Calculated properties

Task: estimate the r²SCAN+U result for K3Ni2F7 (I4/mmm).
Answer: √⟨u²⟩ per Cartesian component for K at 0 K 0.059 Å, √⟨u²⟩ per Cartesian component for Ni at 0 K 0.039 Å and √⟨u²⟩ per Cartesian component for F at 0 K 0.066 Å

Q: What does r²SCAN+rVV10 give for AsP (R-3m)?
A: The √⟨u²⟩ per Cartesian component for As at 0 K is 0.044 Å and the √⟨u²⟩ per Cartesian component for P at 0 K is 0.052 Å.

Q: What does r2SCAN give for Mn3Ni (P6_3/mmc)?
A: The √⟨u²⟩ per Cartesian component for Mn at 0 K is 0.043 Å and the √⟨u²⟩ per Cartesian component for Ni at 0 K is 0.042 Å.

Task: estimate the r2SCAN result for Be3(PO4)2·2H2O (C2/c).
Answer: √⟨u²⟩ per Cartesian component for Be at 0 K 0.061 Å, √⟨u²⟩ per Cartesian component for H at 0 K 0.149 Å, √⟨u²⟩ per Cartesian component for P at 0 K 0.040 Å and √⟨u²⟩ per Cartesian component for O at 0 K 0.060 Å

Q: What does r²SCAN+rVV10 give for Cd2HgMgSe4 (I-42m)?
A: The √⟨u²⟩ per Cartesian component for Mg at 0 K is 0.062 Å, the √⟨u²⟩ per Cartesian component for Hg at 0 K is 0.048 Å, the √⟨u²⟩ per Cartesian component for Cd at 0 K is 0.048 Å and the √⟨u²⟩ per Cartesian component for Se at 0 K is 0.046 Å.

Q: What does r2SCAN give for Hf2Mg3N6Zr (C2/m)?
A: The √⟨u²⟩ per Cartesian component for Mg at 0 K is 0.051 Å, the √⟨u²⟩ per Cartesian component for Hf at 0 K is 0.027 Å, the √⟨u²⟩ per Cartesian component for Zr at 0 K is 0.032 Å and the √⟨u²⟩ per Cartesian component for N at 0 K is 0.051 Å.

Task: estimate the r2SCAN result for CaZnSi2N4 (I-4).
Answer: √⟨u²⟩ per Cartesian component for Ca at 0 K 0.048 Å, √⟨u²⟩ per Cartesian component for Zn at 0 K 0.043 Å, √⟨u²⟩ per Cartesian component for Si at 0 K 0.039 Å and √⟨u²⟩ per Cartesian component for N at 0 K 0.052 Å

Task: estimate the r2SCAN result for MoO6Sc2 (P4_2/mnm).
Answer: √⟨u²⟩ per Cartesian component for Sc at 0 K 0.044 Å, √⟨u²⟩ per Cartesian component for Mo at 0 K 0.033 Å and √⟨u²⟩ per Cartesian component for O at 0 K 0.056 Å

Q: What does r2SCAN give for TiMnRhSi (F-43m)?
A: The √⟨u²⟩ per Cartesian component for Ti at 0 K is 0.037 Å, the √⟨u²⟩ per Cartesian component for Mn at 0 K is 0.036 Å, the √⟨u²⟩ per Cartesian component for Rh at 0 K is 0.031 Å and the √⟨u²⟩ per Cartesian component for Si at 0 K is 0.046 Å.

Task: estimate the r²SCAN+rVV10 result for InRbS2 (I4/mcm).
Answer: √⟨u²⟩ per Cartesian component for Rb at 0 K 0.051 Å, √⟨u²⟩ per Cartesian component for In at 0 K 0.042 Å and √⟨u²⟩ per Cartesian component for S at 0 K 0.056 Å

Task: estimate the r²SCAN+U result for B2MnO6Si (R-3).
Answer: √⟨u²⟩ per Cartesian component for Mn at 0 K 0.043 Å, √⟨u²⟩ per Cartesian component for Si at 0 K 0.039 Å, √⟨u²⟩ per Cartesian component for B at 0 K 0.049 Å and √⟨u²⟩ per Cartesian component for O at 0 K 0.050 Å

Task: estimate the r2SCAN result for 12R-Ba4O12Ru3Zr.
Answer: √⟨u²⟩ per Cartesian component for Ba at 0 K 0.038 Å, √⟨u²⟩ per Cartesian component for Zr at 0 K 0.032 Å, √⟨u²⟩ per Cartesian component for Ru at 0 K 0.030 Å and √⟨u²⟩ per Cartesian component for O at 0 K 0.059 Å

Task: estimate the r2SCAN result for BaO6Sr5 (C2/m).
Answer: √⟨u²⟩ per Cartesian component for Ba at 0 K 0.036 Å, √⟨u²⟩ per Cartesian component for Sr at 0 K 0.040 Å and √⟨u²⟩ per Cartesian component for O at 0 K 0.063 Å

Task: estimate the r2SCAN result for Gd2IrO6 (P2_12_12_1).
Answer: √⟨u²⟩ per Cartesian component for Gd at 0 K 0.032 Å, √⟨u²⟩ per Cartesian component for Ir at 0 K 0.026 Å and √⟨u²⟩ per Cartesian component for O at 0 K 0.057 Å

Task: estimate the r²SCAN+U result for MnO6Sr2Ti (Fm-3m).
Answer: √⟨u²⟩ per Cartesian component for Sr at 0 K 0.039 Å, √⟨u²⟩ per Cartesian component for Mn at 0 K 0.033 Å, √⟨u²⟩ per Cartesian component for Ti at 0 K 0.037 Å and √⟨u²⟩ per Cartesian component for O at 0 K 0.057 Å

Q: What does r2SCAN give for L12 AgCu3?
A: The √⟨u²⟩ per Cartesian component for Cu at 0 K is 0.045 Å and the √⟨u²⟩ per Cartesian component for Ag at 0 K is 0.037 Å.

Q: What does r2SCAN give for LaO2TeY (I4mm)?
A: The √⟨u²⟩ per Cartesian component for La at 0 K is 0.033 Å, the √⟨u²⟩ per Cartesian component for Y at 0 K is 0.037 Å, the √⟨u²⟩ per Cartesian component for O at 0 K is 0.055 Å and the √⟨u²⟩ per Cartesian component for Te at 0 K is 0.042 Å.

Q: What does r2SCAN give for Ba2CaF8 (Cm)?
A: The √⟨u²⟩ per Cartesian component for Ba at 0 K is 0.039 Å, the √⟨u²⟩ per Cartesian component for Ca at 0 K is 0.052 Å and the √⟨u²⟩ per Cartesian component for F at 0 K is 0.071 Å.

Task: estimate the r2SCAN result for AgAuO4Sr2 (C2/m).
Answer: √⟨u²⟩ per Cartesian component for Ag at 0 K 0.044 Å, √⟨u²⟩ per Cartesian component for Sr at 0 K 0.042 Å, √⟨u²⟩ per Cartesian component for Au at 0 K 0.030 Å and √⟨u²⟩ per Cartesian component for O at 0 K 0.059 Å

Q: What does r2SCAN give for Mg2VSbO6 (R3)?
A: The √⟨u²⟩ per Cartesian component for Mg at 0 K is 0.049 Å, the √⟨u²⟩ per Cartesian component for V at 0 K is 0.037 Å, the √⟨u²⟩ per Cartesian component for Sb at 0 K is 0.028 Å and the √⟨u²⟩ per Cartesian component for O at 0 K is 0.052 Å.

Q: What does r²SCAN+U give for CoNa3O3 (P-1)?
A: The √⟨u²⟩ per Cartesian component for Na at 0 K is 0.065 Å, the √⟨u²⟩ per Cartesian component for Co at 0 K is 0.042 Å and the √⟨u²⟩ per Cartesian component for O at 0 K is 0.062 Å.

Task: estimate the r²SCAN+rVV10 result for C4H3AgN2O (P2_1/c).
Answer: √⟨u²⟩ per Cartesian component for Ag at 0 K 0.052 Å, √⟨u²⟩ per Cartesian component for C at 0 K 0.063 Å, √⟨u²⟩ per Cartesian component for O at 0 K 0.076 Å, √⟨u²⟩ per Cartesian component for N at 0 K 0.063 Å and √⟨u²⟩ per Cartesian component for H at 0 K 0.134 Å

Task: estimate the r2SCAN result for La2MgPtO6 (R-3).
Answer: √⟨u²⟩ per Cartesian component for La at 0 K 0.035 Å, √⟨u²⟩ per Cartesian component for Mg at 0 K 0.047 Å, √⟨u²⟩ per Cartesian component for Pt at 0 K 0.025 Å and √⟨u²⟩ per Cartesian component for O at 0 K 0.060 Å

Task: estimate the r²SCAN+U result for CrLa2O7Sb (Imma).
Answer: √⟨u²⟩ per Cartesian component for La at 0 K 0.034 Å, √⟨u²⟩ per Cartesian component for Cr at 0 K 0.037 Å, √⟨u²⟩ per Cartesian component for Sb at 0 K 0.028 Å and √⟨u²⟩ per Cartesian component for O at 0 K 0.055 Å